| crystal | space group | theory | calculated band gap with spin-orbit coupling [eV] |
|---|---|---|---|
| EuHf2N3 | P-3m1 | r2SCAN | 0.00 |
| Ge₄NbPt₃Y₂ | P4̄m2, #115 | r2SCAN | 0.00 |
| Co₄Pt | Imma, #74 | r2SCAN | 0.00 |
| K₂SSeTl | P2₁/m, #11 | HSE06 | 0.00 |
| AuC₂ZnZr₄ | P6̄m2, #187 | r2SCAN | 0.00 |
| CuPt₂Rh | R3̄m, #166 | r2SCAN | 0.00 |
| IrRh₅S₈ | F4̄3m, #216 | HSE06 | 0.00 |
| AuNb₆Pd | Pm3̄, #200 | r2SCAN | 0.00 |
| GaRu₃Ta₂ | Cmmm, #65 | r2SCAN | 0.00 |
| Ga₃Hf₃Ru | Cmcm, #63 | r2SCAN | 0.00 |
| AsAuTe | Ima2, #46 | HSE06 | 0.00 |
| BiRhS2 | P3m1 | HSE06 | 0.00 |
| Ir₇V₃ | C2/m, #12 | r2SCAN | 0.00 |
| AuRhSr₂ | Amm2, #38 | r2SCAN | 0.00 |
| AuGaMg₂ | P2₁/m, #11 | r2SCAN | 0.00 |
| GaMg₃Pt₂Y₃ | P6̄2m, #189 | r2SCAN | 0.00 |
| La2ZnSn2 | C2/m | HSE06 | 0.00 |
| Sc8GeTe4Se3 | R-3m | r2SCAN | 0.00 |
| Ti3Nb3Sn2 | Pmm2 | r2SCAN | 0.00 |
| Ba₅Cl₅Sn | C2/m, #12 | r2SCAN+rVV10 | 0.00 |
| NaNiP₂Re | I4̄m2, #119 | HSE06 | 0.00 |
| Al₆CaPt₄ | P6̄m2, #187 | r2SCAN | 0.00 |
| Au₂Bi₂Mg₅ | Cmce, #64 | r2SCAN | 0.00 |
| AuFTe₂ | Cm, #8 | HSE06 | 0.00 |